Computed values

compound & space group & system & functional & workfunction [eV] \\
\hline
hexagonal Ba₃CrS₅ & P6₃/mcm & (10-10) face, Ba-terminated, with S beneath & r2SCAN & 1.93 \\